Relaxed structures from a DFT study of a free-standing 0.81 nm diameter [0001] nanowire of Pt2Al3 (P-3m1); 17 atoms per repeat

They can include metastable forms, forms that only their symmetry keeps from distorting, and reference structures, such as a clean host or a free molecule. Many lattices were held, and may come from another functional.

A wire (10 Al and 7 Pt atoms), relaxed in PBEsol:
17
Lattice="5.1893 0 0 0 18.7 0 0 -9.35 16.1947" pbc="T F F"
Pt 0.902 4.675 4.813
Al 3.376 4.675 4.84
Al 1.759 2.633 5.921
Al 1.759 6.717 5.921
Pt 4.271 2.68 5.964
Pt 4.271 6.67 5.964
Al 5.187 4.675 7.12
Pt 0.835 2.634 8.303
Al 3.335 2.624 8.251
Pt 0.835 6.716 8.303
Al 3.335 6.726 8.251
Al 1.773 4.675 9.45
Pt 4.207 4.675 9.489
Al 0.282 2.614 10.692
Al 0.282 6.736 10.692
Pt 0.828 4.675 11.799
Al 3.309 4.675 11.882

A wire (10 Al and 7 Pt atoms), relaxed in r2SCAN:
17
Lattice="5.1893 0 0 0 18.7 0 0 -9.35 16.1947" pbc="T F F"
Pt 0.918 4.675 4.803
Al 3.383 4.675 4.863
Al 1.758 2.631 5.924
Al 1.758 6.719 5.924
Pt 4.263 2.673 5.974
Pt 4.263 6.677 5.975
Al 0.016 4.675 7.102
Pt 0.83 2.633 8.305
Al 3.324 2.612 8.255
Pt 0.83 6.717 8.305
Al 3.324 6.738 8.255
Al 1.765 4.675 9.446
Pt 4.195 4.675 9.476
Al 0.292 2.625 10.691
Al 0.292 6.725 10.691
Pt 0.833 4.675 11.817
Al 3.312 4.675 11.848
